Simulation summary

[r²SCAN+rVV10] β-Si3N4(0001) surface with OH and NH densities of 6.0 and 6.0 nm⁻², respectively, reaction C4H12NOSi* + H* → C4H13NOSi at a full inhibitor layer of bis(dimethylamino)dimethylsilane (bound by SiMe2(NMe2)2 + H* → SiC4H12N* + C2H7N; 2.0 per nm²), cell footprint 1.50 nm² (remark: the slab has a lower form): Bader net atomic charge of the reacting Si at the saddle point = 3.11 e, Bader net atomic charge of the reacting N at the saddle point = -2.06 e, Bader net atomic charge of the reacting H at the saddle point = 0.45 e, Bader net atomic charge of the reacting O at the saddle point = -1.55 e